Task: estimate the r2SCAN result for La2ZrCo9 (R-3m).
Answer: local magnetic moment on La -0.27 Bohr magnetons and local magnetic moment on Zr -0.50 Bohr magnetons

Q: What does r2SCAN give for the Zr-Mn-Fe compound Zr3Mn2Fe (P4/mmm)?
A: The local magnetic moment on Mn is 3.64 Bohr magnetons and the local magnetic moment on Fe is 1.80 Bohr magnetons.